When intermetallic VNi9In2 in No. 123 is calculated with r2SCAN, the optical absorption per unit volume of a small spherical particle in water between 400 and 700 nm is 14 μm²/μm³ and the optical absorption per unit volume of a small spherical particle in water between 700 and 1350 nm is 2.6 μm²/μm³.

When rubidium sodium lead fluoride (Rb3NaPb2F9) in No. 164 is calculated with r2SCAN, the optical absorption per unit volume of a small spherical particle in water between 400 and 700 nm is 3.0 μm²/μm³ and the optical absorption per unit volume of a small spherical particle in water between 700 and 1350 nm is 5.6 μm²/μm³.

When chromium iron germanide (CrFe6Ge) in No. 123 is calculated with r2SCAN, the optical absorption per unit volume of a small spherical particle in water between 400 and 700 nm is 13 μm²/μm³ and the optical absorption per unit volume of a small spherical particle in water between 700 and 1350 nm is 3.9 μm²/μm³.

When Cu2TeBr in No. 99 is calculated with r2SCAN+rVV10, the optical absorption per unit volume of a small spherical particle in water between 400 and 700 nm is 16 μm²/μm³ and the optical absorption per unit volume of a small spherical particle in water between 700 and 1350 nm is 17 μm²/μm³.

When intermetallic Sc4Ag3Al in No. 123 is calculated with r2SCAN, the optical absorption per unit volume of a small spherical particle in water between 400 and 700 nm is 24 μm²/μm³ and the optical absorption per unit volume of a small spherical particle in water between 700 and 1350 nm is 7.8 μm²/μm³.

When zirconium palladium arsenide (ZrPd4As2) in No. 136 is calculated with r2SCAN, the optical absorption per unit volume of a small spherical particle in water between 400 and 700 nm is 18 μm²/μm³ and the optical absorption per unit volume of a small spherical particle in water between 700 and 1350 nm is 5.6 μm²/μm³.

When B27 YCu is calculated with r2SCAN, the optical absorption per unit volume of a small spherical particle in water between 400 and 700 nm is 25 μm²/μm³ and the optical absorption per unit volume of a small spherical particle in water between 700 and 1350 nm is 5.8 μm²/μm³.

We ran r2SCAN on intermetallic SrZrTiIr2 in No. 119 and found that its optical absorption per unit volume of a small spherical particle in water between 400 and 700 nm is 14 μm²/μm³ and its optical absorption per unit volume of a small spherical particle in water between 700 and 1350 nm is 6.9 μm²/μm³.